Computed values

Task: estimate the r²SCAN result for tetragonal MgRuGa5 (P4/mmm, tetragonal).
Answer: unscreened plasma energy of free electrons 4.71 eV, least unscreened plasma energy over polarisations 4.58 eV, lowest plasmon 14.81 eV, plasmonic quality −ε1/ε2 at 633 nm 0.07, sunlight absorbed by an opaque piece 38 % and daylight through a 10 nm film 17 %

Task: estimate the r²SCAN result for hexagonal ThRhAl (P-62m, hexagonal).
Answer: unscreened plasma energy of free electrons 3.29 eV, least unscreened plasma energy over polarisations 2.80 eV, lowest plasmon 15.09 eV, plasmonic quality −ε1/ε2 at 633 nm 0.14, sunlight absorbed by an opaque piece 42 % and daylight through a 10 nm film 27 %

Task: estimate the r²SCAN result for tetragonal ZrAl2Ge (I4/mmm, tetragonal).
Answer: unscreened plasma energy of free electrons 4.57 eV, least unscreened plasma energy over polarisations 4.20 eV, lowest plasmon 17.03 eV, sunlight absorbed by an opaque piece 42 %, daylight through a 10 nm film 13 % and width of hyperbolic range 0.00 eV

Q: What does r²SCAN give for tetragonal Pt8Te (I4/mmm, tetragonal)?
A: The unscreened plasma energy of free electrons is 4.62 eV, the least unscreened plasma energy over polarisations is 4.41 eV, the lowest plasmon is 23.59 eV, the plasmonic quality −ε1/ε2 at 633 nm is 0.60, the sunlight absorbed by an opaque piece is 28 % and the daylight through a 10 nm film is 15 %.